Computed values

| compound | theory | remark | valence band offset E_v(ZnSiAs₂) − E_v(Ge) [eV] | conduction band offset E_c(ZnSiAs₂) − E_c(Ge) [eV] |
|---|---|---|---|---|
| tetragonal ZnSiAs₂(110) on top of cubic Ge(110) | r²SCAN+rVV10 with dielectric-dependent hybrid r²SCAN band edges | not checked against measurements | -0.80 | 0.36 |